Calculated properties

Q: What does MACE-MPA-0 (machine-learned potential) give for an O_N center (site 2 of 3) in trigonal Hf₅TiC₃N₃ (P3m1) (1/9 substitution)?
A: The energy of substitution is -1.55 eV.

Task: estimate the PBEsol result for a Pd_Pt center (site 3 of 3) in tetragonal RhPt₅ (P4/mmm) (1/45 substitution).
Answer: energy of substitution 0.05 eV

Task: estimate the SevenNet-l3i5 (machine-learned potential) result for an Ir_Be center in zinc blende beryllium sulphide (1/27 substitution).
Answer: energy of substitution 3.65 eV

Task: estimate the SCAN+rVV10 result for an I_Se center (next to 1 Hg and 3 Mg) in orthorhombic ordered Mg₀.₅Hg₀.₅Se (Pmn2₁) (1/16 substitution) (remark: doubtful: it includes the strain energy of another functional's geometry).
Answer: energy of substitution 0.73 eV

Task: estimate the HSE06 result for an In_Au center (6-fold site) in rhombohedral Ni₃Au₃Te₈ (R-3m) (1/6 substitution).
Answer: energy of substitution -0.60 eV

Q: What does TM give for La substituting for Sc (site 1 of 2) in Lu3ScO6 (R-3) (1 in 4) (remark: doubtful: it includes the strain energy of another functional's geometry)?
A: The energy of substitution is 2.26 eV.

Q: What does PBEsol give for Cd substituting for In in Au6In (P4/mmm) (1 in 4)?
A: The energy of substitution is -0.06 eV.

Task: estimate the HSE06 result for an Au_Cu center in tetragonal TiCuAl (I4mm) (1/9 substitution).
Answer: energy of substitution -0.54 eV

Task: estimate the HSE06 result for a Ga_B center in hexagonal Ti₂TaB₆ (P6/mmm) (1/18 substitution).
Answer: energy of substitution 4.18 eV

Q: What does HSE06 give for a S_C center in niobium gallium carbide MAX phase (P6₃/mmc) (1/8 substitution) (remark: doubtful)?
A: The energy of substitution is 1.60 eV.

Task: estimate the HSE06+D3(BJ) result for an I_Br center in monoclinic WCl₃Br (C2/m) (1/6 substitution).
Answer: energy of substitution 0.38 eV

Q: What does PBEsol give for an Al_Ga center in tetragonal LaY₃Ga₄ (P4/mmm) (1/16 substitution)?
A: The energy of substitution is 0.46 eV.

Task: estimate the PBEsol result for Zr substituting for Zn in Zn2SiO4 (I-42d) (1 in 8).
Answer: energy of substitution -1.40 eV

Q: What does PBEsol give for a substitutional Zn impurity at the B site in LiBC (lithium borocarbide) (P6₃/mmc) (1 in 18)?
A: The energy of substitution is 4.93 eV.

Task: estimate the SOGGA result for an In_Cu center (site 2 of 2) in famatinite (Cu₃SbS₄) (1/12 substitution) (remark: doubtful: it includes the strain energy of another functional's geometry).
Answer: energy of substitution 0.10 eV

Q: What does LDA give for Ge substituting for O in IrO2 (Pa-3) (1 in 32) (remark: doubtful: it includes the strain energy of another functional's geometry)?
A: The energy of substitution is 4.79 eV.